Calculated properties

| Compound | Symmetry | Functional | Remark | Formation energy per atom [eV per atom] |
|---|---|---|---|---|
| Ni3Sn2In | Cmcm | r²SCAN | - | -0.17 |
| Hf3In5 | Cmmm, No. 65 | PET-OMAD-S (machine-learned potential) | - | -0.18 |
| Ba2NH | P-3m1, No. 164 | PET-OMAD-S (machine-learned potential) | - | -0.58 |
| Ti3Cu2Al4 | C2/m | PBEsol | - | -0.36 |
| IrCo5Ni | I4mm, No. 107 | MACE-MPA-0 (machine-learned potential) | - | 0.06 |
| Ti6Bi2P | P-62m, No. 189 | r²SCAN | - | -0.57 |
| Y3LuW4N12 | C2, No. 5 | r²SCAN | - | -1.24 |
| NiCu2Sn4 | C2/m, No. 12 | TM | doubtful: it includes the strain energy of another functional's geometry | -0.18 |